Computed values

With HISS, we obtain for interstitial H in non-crystalline In-Ga oxide of metal ratio In:Ga = 1:2 (number of atoms: 180, sample index: 1) (remark: a learned potential made the glass; the activation energy is too high, to judge by measurements) a long-range diffusion barrier relative to the most stable site, q = +1 of 1.60 eV.

Calculations on interstitial hydrogen in amorphous indium gallium zinc oxide (In:Ga:Zn = 2:1:1) (number of atoms: 171, sample index: 5) with DFT-r2SCAN (remark: a learned potential made the glass; the activation energy is too high, to judge by measurements) yield a long-range diffusion barrier relative to the most stable site, q = +1 of 1.61 eV.

With HSE06 (relaxed in HSE06), we obtain for vacant O site in amorphous In–Zn oxide (In:Zn = 1:3) (number of atoms: 153, sample index: 4) (remark: a learned potential made the glass; not checked against measurements) a long-range diffusion barrier relative to the most stable site, q = +2 of 1.19 eV.

With HSE06 (relaxed in HSE06), we obtain for an O vacancy in amorphous In-Ga oxide (In:Ga = 1:1) (mean over samples) (remark: a learned potential made the glass; not checked against measurements) a long-range diffusion barrier relative to the most stable site, q = +2 of 1.43 eV.

Calculations on an O vacancy in amorphous Ga-Zn oxide (Ga:Zn = 1:1) (162-atom sample no. 5) with DFT-r2SCAN (remark: a learned potential made the glass; not checked against measurements; a lower path may be missing) yield a long-range diffusion barrier relative to the most stable site, q = +2 of 1.69 eV.

With HSE06 (relaxed in HSE06), we obtain for interstitial hydrogen in amorphous indium gallium zinc oxide (In:Ga:Zn = 1:4:1) (number of atoms: 174, sample index: 6) (remark: a learned potential made the glass; the activation energy is too high, to judge by measurements) a long-range diffusion barrier relative to the most stable site, q = +1 of 1.52 eV.

With DFT-r2SCAN, we obtain for H_i in amorphous InGaZnO<sub>4</sub> generated with a cooling rate of 270 K/ps (number of atoms: 168, sample index: 3) (remark: a learned potential made the glass; the activation energy is too high, to judge by measurements) a long-range diffusion barrier relative to the most stable site, q = +1 of 1.58 eV.

With HSE06 (relaxed in HSE06), we obtain for vacant O site in amorphous In–Ga–Zn oxide (In:Ga:Zn = 1:1:4) (number of atoms: 156, sample index: 1) (remark: a learned potential made the glass; not checked against measurements; the highest saddle's energy is only estimated) a long-range diffusion barrier relative to the most stable site, q = +2 of 1.66 eV.

Calculations on vacant O site in amorphous In–Zn oxide (In:Zn = 1:5) (averaged over samples) with DD-PBE0 (remark: a learned potential made the glass; not checked against measurements) yield a long-range diffusion barrier relative to the most stable site, q = +2 of 1.35 eV.

With HISS, we obtain for interstitial hydrogen in amorphous indium gallium zinc oxide (In:Ga:Zn = 5:1:6) (number of atoms: 162, sample index: 7) (remark: a learned potential made the glass; the activation energy is too high, to judge by measurements) a long-range diffusion barrier relative to the most stable site, q = +1 of 1.50 eV.

With DFT-HSE06, we obtain for vacant O site in amorphous In–Zn oxide (In:Zn = 1:2) (averaged over samples) (remark: a learned potential made the glass; not checked against measurements) a long-range diffusion barrier relative to the most stable site, q = +2 of 1.23 eV.

Calculations on interstitial H in amorphous Ga-Zn oxide (Ga:Zn = 2:1) (168-atom sample no. 1) with DFT-r2SCAN (remark: a learned potential made the glass; the activation energy is too high, to judge by measurements) yield a long-range diffusion barrier relative to the most stable site, q = +1 of 1.27 eV.